{"formula": "Au4Pb2AsP2Sb", "sg": "Cm", "xc": "DFT-PBEsol", "remark": "doubtful: the cell and its end members may not have kept one structure", "E_mix (ref. Au4Pb2P3Sb and Au4Pb2As3Sb, both Cm) [meV/atom]": -0.537}